Computed values

- hydroxylated anatase TiO$_2$ (001) facet with 4.7 singly coordinated OH groups per nm², Ti atom (in C6H18N3O3Ti; bonded to 3 N, and to O of the surface) of the adsorbed product of the step O-Ti(NMe2)3* + O3 → O-Ti(NMe2)2(NMeCH2-OOOH)* (earlier: Ti(NMe2)4 binds at O-H and loses NMe2 as HNMe2), coverage 0.78 × 10¹⁴ cm⁻²: HSE06 ΔSCF on r²SCAN+rVV10 geometries (remark: its lab check passed, but had no case like this; the real surface's full reconstruction is left out; its calibration, in a metal, may not carry over; the product may have lower forms; less sure for a transition metal in a compound) binding energy E$_b$ of the titanium 2p3/2 level with respect to the vacuum level of the surface without adsorbates (calibrated to one measured line) 461.44 eV